First-principles data

| Formula | Space group | Case | Theory | Remark | Result |
|---|---|---|---|---|---|
| rutile SnO2 | P42/mnm | Sc on Sn's site, charge -1 | PBEsol | - | scandium–oxygen distance for the 6 closest oxygen neighbors 2.10 Å; longitudinal force constant ΦL(Sc–O) for the 6 O atoms nearest to Sc 3.8 eV/Å² |
| monoclinic hafnium oxide | P21/c | Mn incorporated on the Hf sublattice (MnHf), net spin 3 μB at charge 0 and 4 μB at charge -1 | DD-r2SCAN | such values missed their lab check | ΔE_rel at q = 0, initial geometry q = -1 1.24 eV; Huang–Rhys factor for lattice relaxation after the charge-state change -1 → 0, evaluated in charge state 0 28; effective phonon energy ħΩ in charge state 0, along the 0/-1 configuration coordinate 38 meV; ΔE_rel at q = -1, initial geometry q = 0 1.41 eV; Huang–Rhys factor for lattice relaxation after the charge-state change 0 → -1, evaluated in charge state -1 34; effective phonon energy ħΩ in charge state -1, along the 0/-1 configuration coordinate 37 meV |
| hydroxylated monoclinic ZrO2(-111), with 4.5 bridging OH per nm² | - | reaction O-H* + MoOF4 → O-MoOF3* + HF, 1.33 nm² cell, gas at 10 Pa | transition-state theory on rev-vdW-DF2//r2SCAN+rVV10 | this method missed its lab check on sticking probabilities; a lower path may exist; includes a rearrangement of the surface | activation energy of the reaction from the adsorbed state, from the local Arrhenius slope at 250 °C 0.67 eV; log k (base 10, k in s⁻¹) for the surface reaction from the adsorbed state at 250 °C 6.4 |
| Rh (rhodium) | Fm-3m | Mg on Rh's site at the coherent twin boundary on (111) | r2SCAN | this method missed its lab check | change in fault energy per 1% of sites, estimated for a dilute random solid solution -6.4 mJ/m² |
| wurtzite GaN doped with Mg on 6.25% of cation sites and charge-compensated by vacancies on 2.08% of the N sites | - | stress-free, one quasi-random Ga45Mg3N47 cell | HSE06 | not checked against measurements | squared thickness-mode coupling factor k_t² 2.1 % |
| reaction CoF2(OH)(g) + e⁻ → CoF2⁺(g) + OH⁻(g) + e⁻ | - | - | r2SCAN-D4//ωB97X-D3(BJ) | not checked against measurements | thermodynamic threshold (T = 0 K) 11.63 eV |
| Au (gold) | Fm-3m | free-standing 1.04 nm diameter [110] nanowire, 14 atoms per repeat | r2SCAN | - | mean change in bond length after relaxation, relative to the as-cut structure -0.9 %; maximum wire width measured from nucleus to nucleus 8.4 Å |
| gaseous MoCl3(NCMe) | - | name: (acetonitrile)trichloromolybdenum | B2GP-PLYP-D3(BJ)//ωB97X-D3(BJ) | not checked against measurements | vertical ionization potential 7.71 eV; adiabatic IP 6.84 eV; EA_vert 1.25 eV; adiabatic electron affinity (EA_a) 2.21 eV; anion VDE 2.78 eV |
| sinoite (disilicon dinitride oxide) | - | B incorporated on the N sublattice (BN) | G0W0@r2SCAN + r2SCAN relaxation energies | a charge may not be stable; an unsure finite-size correction; the carriers may be the host's own; the host's gap may be too narrow; not converged with the cell's size; not checked against measurements | (+4/+3) thermodynamic transition level above the valence band edge 0.95 eV |
| H abstraction from adsorbed AlH3(N(CH3)3), giving AlH2(N(CH3)3)* + H*, on W(110) | - | - | optB88-vdW//rev-vdW-DF2 | this method puts whole depositions too far uphill | energy change of the surface reaction, each species adsorbed on its own -0.09 eV |
| 2×1-reconstructed clean Si(001) | - | neutral In atom on Si's site, 2.36 nm² cell | RPBE//r2SCAN+rVV10 | r2SCAN+rVV10 missed its lab check; includes a rearrangement of the surface; may include the trapping of the dopant's carrier | fourth-layer segregation energy under a dimer row, referenced to the ninth layer, negative if favourable -0.77 eV |
| C (carbon) | Fd-3m | Tl on C's site at the intrinsic stacking fault on (111), charge -1 | r2SCAN | not checked against measurements | ΔE_seg (site adjacent to the fault plane, nearest position, negative = segregation favored) -1.138 eV |
| gas-phase dissociative electron attachment e⁻ + nPrOH → C2H5⁻ + CH2OH | - | parent molecule: 1-propanol | PBE0-D3(BJ)//ωB97X-D3(BJ) | not checked against measurements | thermodynamic threshold (T = 0 K) 3.86 eV |
| the Ti adatom on Al-terminated Cmmm Al2Ti(001) | - | ideal cut, lowest-energy termination, with the a axis shorter than b | r2SCAN + transition-state theory with r2SCAN vibrations | this method missed its lab check on pure metals' adatoms; its lowest form is Ti on Al's site plus Al adatom; uses lower magnetic states in which it wasn't relaxed; this ideal face wouldn't be stable in equilibrium | log10 of the in-plane defect diffusivity perpendicular to [100] in cm²/s at 300 °C -16.6; log10 of the surface diffusion coefficient for mass transport times layer thickness, δD_s in cm³/s, at 100 °C across [100] for the stoichiometric crystal -44.2; log10 of the surface diffusion coefficient for mass transport times layer thickness, δD_s in cm³/s, at 300 °C across [100] for the stoichiometric crystal -31.8; log10 of the surface diffusion coefficient for mass transport times layer thickness, δD_s in cm³/s, at 400 °C across [100] for the stoichiometric crystal -28.4 |
| bare Cu(111) substrate | - | ordered monolayer of the thiol C11H22S (R-SH → RS* + ½ H2, R = undec-10-enyl), 4.55 molecules per nm², 1 per cell | BEEF-vdW on rev-vdW-DF2 geometries | not checked against measurements | WF of the uncoated surface 4.98 eV |
| low-density a-InGaZnO4 model with ρ = 5.24 g·cm⁻³ | - | In atom (neighbours O at 2.07, 2.10, 2.12, 2.25 and 2.29 Å; nearest metal Ga at 2.92 Å; 3.22 Å from the defect) at interstitial H (charge 0; as H on metal; nearest metals In at 2.3 Å, Ga at 3.1 Å, In at 3.1 Å, Zn at 3.2 Å and In at 3.2 Å) | LAK on r2SCAN geometries | a learned potential made the glass; this form is never the stable one in HSE06 | l = 0 component of the spin population in the atom's PAW augmentation sphere -0.001 electrons; atomic p spin population (PAW sphere) -0.001 electrons; local d spin magnetization in the PAW sphere 0.000 electrons |
| quartz (silica) | P3221 | vacant O site paired with a vacant Si site (VO–VSi), charge +1, spin 1/2, about C1 symmetry, nucleus: O with 1 O at 1.32 Å and 1 Si at 1.90 Å, part of the defect and with the most spin | HSE06 | this charge is never the stable one | isotropic hyperfine parameter a for ¹⁷O -54.2 MHz; ¹⁷O dipolar hyperfine coupling T (A∥ = a_iso + 2T) -89.0 MHz; nuclear quadrupole coupling constant of ¹⁷O -13.8 MHz; asymmetry of the EFG tensor 0.85; spin density integrated over the atom's Voronoi cell 0.495 electrons; local s-channel spin population (PAW-sphere projection) 0.010 electrons |
| one cobalt atom on a free-standing, defect-free hexagonal BN monolayer | - | - | RPBE on r2SCAN+rVV10 geometries | not checked against measurements; assumes that the spin changes freely | cross-layer diffusion barrier starting at the landing site 4.53 eV |
| cubic strontium titanate | Pm-3m | Ni incorporated on the Sr sublattice (NiSr), in the growth that favours it most, with chemical potentials relative to the elements of -1.31 eV for Ni and -6.09 eV for Sr | r2SCAN with HSE06 band edges | not checked against measurements | E_f(q = +2, EF = E_VBM) -0.66 eV; E_f(q = +1, EF = E_VBM) 0.00 eV; E_f(q = 0, EF = E_VBM) 1.60 eV; E_f(q = -1, EF = E_VBM) 4.42 eV; E_f(q = -2, EF = E_VBM) 8.10 eV; ΔHf (EF = E_VBM + Eg/2) 1.60 eV |
| the reaction Al(N(CH3)2)3F* → Al(N(CH3)2)2F* + N(CH3)2* on Al/Ir-terminated IrAl(110) | - | - | harmonic transition-state theory on rev-vdW-DF2 | this method missed its lab check on barriers | log10(k1/s⁻¹), forward step, T = 200 °C 9.1; log10(k1/s⁻¹), forward step, T = 300 °C 9.8; log10(k1/s⁻¹), forward step, T = 400 °C 10.2; base-10 logarithm of the per-site reverse rate constant in s⁻¹ at 300 °C and unit coverages 4.0 |
| In-Ga-O in the amorphous phase (In:Ga at. ratio 3:1) | - | O atom (bonded to 2 In and 1 Ga; 2.89 Å from the defect) at an O vacancy holding two H (charge +2; as one H on metal and a hydroxyl; the missing O was bonded to 1 In and 2 Ga; nearest metals In at 1.8 Å, Ga at 1.8 Å, Ga at 2.7 Å, Ga at 2.9 Å and Ga at 3.5 Å) | r2SCAN | such values missed their lab check; a learned potential made the glass | electric quadrupole coupling constant C_Q of the O-17 nucleus -5.13 MHz; asymmetry ηQ of the quadrupole coupling tensor 0.41 |
| amorphous In2O3 | - | O atom (bonded to 3 In; 3.98 Å from the defect) at interstitial H (charge -1; as a hydroxyl; nearest metals In at 2.7 Å, In at 2.8 Å, In at 2.9 Å, In at 3.0 Å and In at 3.1 Å) | r2SCAN | such values missed their lab check; a learned potential made the glass; it may ionize in a larger cell; metals trap two of the electrons, and in HSE06 such forms are almost never as stable as charge +1 | electric quadrupole coupling constant C_Q of the O-17 nucleus 5.45 MHz; asymmetry ηQ of the quadrupole coupling tensor 0.29 |
| the reaction Ta(NH)Cl2* → TaCl2* + NH* on N-terminated ε-TaN(10-11) | - | - | optB88-vdW//rev-vdW-DF2 | the same calculation in rev-vdW-DF2 missed its lab check; the saddle has no imaginary mode on a rigid slab; the barrier may be far too high, as the path may not begin at the reactant's lowest pose | intrinsic activation energy of the surface step, from the adsorbed reactant 0.96 eV |
| wz-AlN with a cation-site Gd concentration of 33.3% | - | (0001) film at -3% biaxial strain, one quasi-random Al32Gd16N48 cell, uniform polarization reversal through the layered hexagonal structure | r2SCAN | - | switched charge density along c divided by two (Ps) 123.7 μC cm⁻² |
| SiMe3Cl adsorbed on bare β-Ga2O3(010) | - | coverage 0.73 per nm², reacted: split into SiC3H9 (on O) and Cl (on Ga), 1 Si-Cl bond opened | rev-vdW-DF2//r2SCAN+rVV10 | not checked against measurements; the surface is metastable, as it has a lower form; other products may be lower | reaction energy for chemisorption from the gas, with reaction at the surface (negative = exothermic) -2.43 eV |
| AlN | P63mc | recoiling N atom, wurtzite structure, bonded to 4 Al, 192-atom cell at 0 K, kicked along [0.11 0.08 -0.19 -1], 10° from pointing at a bonded neighbour, on a line that passes 0.3 Å from the Al atom 1.9 Å ahead, one trajectory after a recoil of 51.4 eV | RPBE on r2SCAN geometries | not checked against measurements | excess energy of the relaxed damaged cell over the undamaged cell 9.12 eV |
| OH/NH-covered β-Si3N4(0001), with 6.0 OH nm⁻² and 6.0 NH nm⁻² | - | reaction O-H* + MoO2Cl2 → O-MoO2Cl* + HCl at a full inhibitor layer of (dimethylamino)trimethylsilane (bound by SiMe3(NMe2) + H* → SiC3H9* + C2H7N; 2.0 per nm²), less one molecule per cell,, 1.50 nm² cell | rev-vdW-DF2//r2SCAN+rVV10 | not checked against measurements; the slab has a lower form | ΔETS (vs. separated reactants) 0.15 eV; activation barrier relative to the adsorbed state 0.68 eV; adsorbed-product state energy with respect to the isolated reactants -0.16 eV; overall reaction energy, separated reactants to separated products 0.01 eV |
| bare RuAl(110) | - | surface Ru atom (bonded to 6 Al and 4 Ru, and to Cl of the adsorbate; 0.1 Å above the adsorbate-free surface's top heavy atom; one of 2 alike) beside intact adsorbed BCl3, coverage 1.00 per nm² | r2SCAN ΔSCF on r2SCAN+rVV10 geometries | its lab check passed, but had no case like this; at best metastable, as a reacted form is lower | Ru 3d5/2 binding energy shift relative to the substrate peak 0.01 eV; Ru 3d5/2 BE shift from the substrate line (initial-state part only) 0.11 eV; final-state contribution to the Ru 3d5/2 core-level shift relative to the substrate peak -0.10 eV |
| bare, unpassivated (100) TiN | - | C atom (bonded to 3 H and Si; one of 3 alike) of intact adsorbed SiMe3(OEt), coverage 0.86 per nm² | PBEsol ΔSCF on r2SCAN+rVV10 geometries | its lab check passed, but had no case like this; the hole is probably overscreened in this small cell | Fermi-referenced C 1s XPS binding energy calibrated to a single measured peak 285.58 eV |
| RhSi (rhodium silicide) | P213 | interstitial Si (Si_{i}), Si-Si dumbbell on Si's site, lowest such form found | RPBE + dilute-defect thermodynamics with r2SCAN vibrations | not checked against measurements | lg cd at thermal equilibrium, 400 °C, stoichiometric material, cd per lattice site -34.1; base-10 logarithm of the equilibrium number of defects per lattice site at 400 °C in off-stoichiometric material with 0.2 at.% excess rhodium -38.6; base-10 logarithm of the equilibrium number of defects per lattice site at 400 °C in off-stoichiometric material with 0.2 at.% excess silicon -29.5 |
| reaction InH2I⁺(g) → InH2⁺(g) + I(g) | - | - | ωB97M-V//ωB97X-D3(BJ) | not checked against measurements | 0 K dissociation energy 0.75 eV |
| reaction Al(CH3CH(CH2)CH3)Cl2* → AlCl2* + CH3CH(CH2)CH3* on Al/Co-terminated CoAl(110) | - | - | harmonic transition-state theory on rev-vdW-DF2 | this method missed its lab check on barriers; no saddle, as the path falls straight to the products | log10(k1/s⁻¹), forward step, T = 200 °C 11.1; log10(k1/s⁻¹), forward step, T = 300 °C 11.3; log10(k1/s⁻¹), forward step, T = 400 °C 11.5; base-10 logarithm of the per-site reverse rate constant in s⁻¹ at 300 °C and unit coverages 9.0; log10 of the reactive uptake coefficient per gas-surface collision at T = 300 °C 0.0 |